crystal  symmetry  theory  theoretical electronic band gap [eV]
Co2ZnGe  Fm-3m  DFT (r2SCAN)  0.00